DFT results

With r2SCAN+rVV10, we obtain for a film of TaB(010) (Cmcm) on NbB(010) (Cmcm), lattice match 2 a work of separation of 8.31 J/m², a shortest distance across of 2.55 Å and a contact potential of 0.272 eV.

Calculations on a film of WTe2(001) (Pmn2_1) on SrHCl(001) (P4/nmm) with r2SCAN+rVV10 (remark: this method failed a lab check: work of separation) yield a work of separation of 0.208 J/m².

With r2SCAN+rVV10, we obtain for a film of LaRh2(110) (Fd-3m) on ZrGeTe4(010) (Cmc2_1) (remark: this method failed a lab check: work of separation) a work of separation of 1.68 J/m².

Calculations on a film of CaIn2P2(0001) (P6_3/mmc) on BaSnO3(100) (Pm-3m), lattice match 2 with r2SCAN+rVV10 yield a work of separation of 1.52 J/m², a shortest distance across of 2.12 Å and an interface dipole of 0.447 eV.